Q: What does hybrid DFT (HSE06) give for interstitial O near the interface of SiO2 on Si3N4 (0.5 Å into the amorphous Si3N4 from interface 1, bonded to 2 Si at charge +1, bonded to 2 Si at charge -2) (remark: one site in one model; the glass itself may hold the carrier; this method missed its lab check)?
A: The vertical CTL (+1 → 0) referenced to the VBM of a-Si$_{3}$N$_{4}$ is 1.36 eV, the Franck-Condon relaxation energy in charge state 0 after the vertical transition from +1 is 1.07 eV, the vertical CTL (0 → +1) referenced to the VBM of a-Si$_{3}$N$_{4}$ is -0.29 eV, the Franck-Condon relaxation energy in charge state +1 after the vertical transition from 0 is 0.58 eV and the ΔQ (+1/0) is 1.8 amu^½ Å.